Simulation summary

Within DFT (PBEsol), the (010) surface plane of ordered TaAs0.5P0.5 (Imm2, #44) (10.2 Å thick film) is found to have a surface formation energy of 2.8 J m-2.
Within WC, the (11-20) surface plane of Pd2BiSb (P-6m2, #187) (10.5 Å thick film) (remark: doubtful: it includes the strain energy of another functional's geometry) is found to have a surface formation energy of 0.8 J m-2.
Within PW91, the (010) surface of Sn2GeSeTe2 (P21/m) (8.7 Å film) (remark: doubtful: it includes the strain energy of another functional's geometry) is found to have a surface formation energy of 0.3 J m-2.
The (001) surface plane of rutile titanium(IV) oxide (P4_2/mnm, #136) (5.9 Å thick film) was studied in DFT (PBEsol), where its surface formation energy equals 1.1 J m-2. In experiments on TiO2 (rutile, P42/mnm), the mean surface energy is 2.2 J/m² (surface enthalpy).